HSE06 hybrid DFT predicts that B20 ruthenium monosilicide (temperature: 300) has a HSE06 lattice thermal conductivity κ_lat in the c direction at 300 K from the phonon Boltzmann equation of 19.62 W/mK.

HSE06 hybrid DFT predicts that chalcopyrite copper indium telluride (temperature: 300) has a HSE06 lattice thermal conductivity κ_lat in the c direction at 300 K from the phonon Boltzmann equation of 7.05 W/mK. Experimentally, it has a thermal conductivity of 4.9 W/(m K) (chalcopyrite, 300 K).

HSE06 hybrid DFT gives Lu2O2(CN2) [P-3m1, #164] (temperature: 300) a HSE06 lattice thermal conductivity κ_lat in the c direction at 300 K from the phonon Boltzmann equation of 5.48 W/mK.

HSE06 hybrid DFT predicts that ordered Hg0.8Zn0.2S [R3m, #160] (temperature: 300) has a HSE06 lattice thermal conductivity κ_lat in the c direction at 300 K from the phonon Boltzmann equation of 0.87 W/mK.

HSE06 hybrid DFT predicts that PbNb2O6 [C2/c] (temperature: 300) has a HSE06 lattice thermal conductivity κ_lat in the c direction at 300 K from the phonon Boltzmann equation of 3.12 W/mK.

HSE06 hybrid DFT gives Ag2GaAlO4 [P-3m1, #164] (temperature: 300) a HSE06 lattice thermal conductivity κ_lat in the c direction at 300 K from the phonon Boltzmann equation of 26.05 W/mK.

HSE06 hybrid DFT gives ordered Mg0.5Hg0.5Te [I-42d, #122] (temperature: 300) a HSE06 lattice thermal conductivity κ_lat in the c direction at 300 K from the phonon Boltzmann equation of 1.20 W/mK.